| compound | system | method | remark | trap energy ET − EV for the +1/0 transition, with EV of 4H-SiC [eV] |
|---|---|---|---|---|
| O vacancy with added 2 F near the interface of SiO2 on 4H-SiC(11-20) | 0.6 Å into the amorphous SiO2 from interface 1 | r2SCAN | one site in one model; one charge is only metastable; includes a wider rearrangement of the stack; its rebonding leaves an atom further out short of a bond; the same calculation in HSE06 missed its lab check | -1.09 |